Computed values

Crystal & Symmetry & Case & Theory & Result \\
\hline
Cu1 O8 Tm1 W2 & P2/c, no. 13 & (010)-oriented surface & DFT (r2SCAN) & surface energy 0.5 J/m² \\
α-Al4SiC4 & - & - & HSE06 with spin-orbit coupling where it matters, over all directions & electron effective mass 0.34 electron masses \\
Na3InO3 & P21/c & - & r2SCAN, at 300 K with vibrations & volume at 300 K with vibrations by r2SCAN 15.29 Å³ per atom \\
G-phase Ta6Ni16Ge7 & - & - & DFT (r2SCAN) & bulk modulus 228 GPa \\